Calculated properties

Task: estimate the RPBE ΔSCF on r2SCAN+rVV10 geometries result for a surface Al atom (bonded to 9 Al, and to W of the adsorbate; 0.1 Å below the adsorbate-free surface's top heavy atom) beside the adsorbed product of the step WF5* → WF4* + F* (earlier: WF6 dissociates at its bond to F) on bare Al(111) (coverage 0.91 per nm²) (remark: its lab check passed, but had no case like this; not fully relaxed in its magnetic state; may be in another magnetic state; the product may have lower forms).
Answer: binding energy of the Al 2p3/2 photoemission line (zero at the Fermi level, calibrated using one measured line) 72.44 eV and ΔBE(Al 2p3/2) vs. the substrate peak -0.20 eV

Task: estimate the r2SCAN ΔSCF on r2SCAN+rVV10 geometries result for a surface Al atom (bonded to 5 O, and to O of the adsorbate; 0.1 Å below the adsorbate-free surface's top heavy atom; one of 2 alike) beside intact adsorbed acetic acid on pristine α-Al₂O₃(11̄02) (surface coverage 0.82 nm⁻²) (remark: its calibration, in a metal, may not carry over; at best metastable, as a reacted form is lower).
Answer: Al 2p3/2 BE (vs. E_vac of the adsorbate-free surface, one-point calibration to experiment) 79.16 eV